Computed values

DFT-r2SCAN predicts that an interstitial phosphorus atom in HfNbC (Pmn2$_1$) (remark: with the framework broken) has a binding energy of a single interstitial P atom of 0.57 eV.
DFT-r2SCAN predicts that an interstitial phosphorus atom in Ni$_3$Si$_2$ (Cmcm) (remark: with the framework broken) has a binding energy of a single interstitial P atom of -1.65 eV.